First-principles data

Crystal  Symmetry  Case  Method  Shortest W–W bond length at peak stress among bonds present in the unstrained crystal [Å]  Length of the longest original W–W bond at the stress maximum [Å]
W  Im-3m  in tension along [100], other stresses relaxed  r²SCAN  2.81  3.64